Simulation summary

When the reaction CH(CH3)2* → H* + C3H6(g) (β-hydride elimination; the group's β H atom goes to a surface Ge atom that is two bonds from its site) at the two atoms of one dimer (Ge-CH(CH3)2 and Ge-H) on clean Ge(001)-(2×1) apart from the reaction site (2.56 nm² surface cell) is calculated with r²SCAN+rVV10 (remark: not checked against measurements), the forward activation energy is 1.77 eV, the reverse activation energy from the adsorbed products is 0.73 eV and the overall energy barrier including desorption (largest rise from any state to a later one) is 1.91 eV.

When the reaction N-SiH2(NHtBu)* + H → N-SiH(NHtBu)* + H2 (hydrogen abstraction by a radical; following N-H* + SiH2(NHtBu)2 → N-SiH2(NHtBu)* + tBuNH2; the grafted Si is bonded to one NH of the surface) on β-Si3N4(0001) (NH2: 6.0/nm², NH: 6.0/nm²) (1.50 nm² supercell) is calculated with HSE06-D3(BJ)//r²SCAN+rVV10 with a ωB97M-V cluster correction (remark: not checked against measurements), the E(TS) − E(adsorbed reactants) is 0.08 eV, the relative energy of the TS (separated reactants = 0) is 0.04 eV, the reverse activation energy relative to the adsorbed products is 0.54 eV and the overall energy barrier including desorption (largest rise from any state to a subsequent one) is 0.08 eV.

We ran HSE06-D3(BJ)//r²SCAN+rVV10 with a ωB97M-V cluster correction on the reaction O-Al(OH)(OiPr)* + H2O → O-Al(OH)2* + iPrOH (co-reactant's ligand exchange; following O-H* + AlMe2(OiPr) → O-AlMe(OiPr)* + CH4 and then O-AlMe(OiPr)* + H2O → O-Al(OH)(OiPr)* + CH4; the grafted Al is bonded to one O and one OH of the surface) on α-cristobalite SiO2(101) with 4.9 single silanols per nm² (1.63 nm² cell) (remark: r2SCAN+rVV10 missed its lab check on barriers) and found that its E(TS) − E(adsorbed reactants) is 0.42 eV, its relative energy of the TS (separated reactants = 0) is -0.49 eV, its reverse activation energy relative to the adsorbed products is 0.23 eV and its overall energy barrier including desorption (largest rise from any state to a subsequent one) is 1.09 eV.